Simulation summary

1. CuC5N3H4S (space group P21, #4): r2SCAN+D3(BJ) hole mass (harmonic mean over directions) 1.663 m_e
2. SiZrO4 (space group R-3m, #166): PBE hole mass (harmonic mean over directions) 0.922 m_e
3. magnesium zinc aluminum oxide MgZnAl4O8 (space group F-43m, #216): mBJ hole mass (harmonic mean over directions) 1.415 m_e
4. tin hafnium oxide SnHfO4 (space group P-421m, #113): LDA hole mass (harmonic mean over directions) 1.700 m_e
5. B2NAs (space group P-6m2, #187), lattice fixed to that of B2NP: r2SCAN+rVV10 hole mass (harmonic mean over directions) 0.060 m_e
6. tin selenide, ultrathin sheet: optB86b-vdW (remark: doubtful) hole mass (harmonic mean over directions) 0.102 m_e
7. corundum-type gallium oxide: MS2 hole mass (harmonic mean over directions) 1.356 m_e
8. 33R-SiC (space group R3m), +3% uniaxial strain along [11-20]: GFN1-xTB (tight binding) hole mass (harmonic mean over directions) 0.870 m_e; vs experimental value: unstrained SiC (alpha, wurtzite, P63mc): hole mass 1 m_e (300 K)